Task: estimate the optB88-vdW on rev-vdW-DF2 geometries result for an ordered monolayer of the sulfonic acid C12H26O3S (R-SO3H → RSO3* + ½ H2, R = dodecyl) on Ni(111) (clean surface) (coverage 3.85 molecules nm⁻², 1 per surface cell) (remark: not checked against measurements; uncertain by about 0.2 μB).
Answer: change in the ferromagnetic slab's spin moment on coating 0.2 μB per molecule

Task: estimate the optB88-vdW on rev-vdW-DF2 geometries result for an ordered monolayer of the thiol C12H10S (R-SH → RS* + ½ H2, R = biphenyl-4-yl) on bare Co(0001) (3.81 molecules per nm², 2 per cell) (remark: not checked against measurements; uncertain by about 0.2 μB).
Answer: change in the ferromagnetic slab's spin moment on coating -0.6 μB per molecule